DFT results

Q: What does DFT-PBEsol give for N at the O position (NO) in bixbyite indium oxide (uncharged, spin magnetic moment 1 μ_B)?
A: The N–In distance (4th nearest In atom) is 2.34 Å and the N–In stretching force constant for the 4th nearest In atom is 0.7 eV/Å².

Task: estimate the DFT-PBEsol result for wurtzite indium nitride [No. 186].
Answer: interatomic separation r(N-In) for the 4 In atoms closest to N 2.16 Å

Q: What does DFT-PBEsol give for N at the P position (NP) in zinc-blende indium phosphide [No. 216] (neutral charge state)?
A: The interatomic separation r(N-In) for the 4 In atoms closest to N is 2.27 Å and the N–In bond-stretching stiffness for each of the 4 In atoms closest to N is 4.7 eV/Å².